{"formula": "clean W(110) surface versus an a-SiO2 surface with 4.1 OH groups per nm²", "case": "initial uptake of HfCl4 after the inhibitor trimethoxy(phenyl)silane (100 Pa; a layer with a one-molecule gap in each cell wherever it stays), at 10 Pa precursor", "xc": "transition-state theory on optB88-vdW//r2SCAN+rVV10 (no better than guessing on published processes)", "remark": "r2SCAN+rVV10 missed its lab check on sticking probabilities; first steps on ideal surfaces, not a film's selectivity; one patch of a glass that a learned potential made; the slab has a lower form; this approach missed its lab check on selectivity; uptake on W(110) may be too high", "log10 of the W(110)/SiO2 uptake rate ratio at 150 °C": 0.0, "log10 of the W(110)/SiO2 uptake rate ratio at 250 °C": 0.0, "log10 of the W(110)/SiO2 uptake rate ratio at 350 °C": 0.0}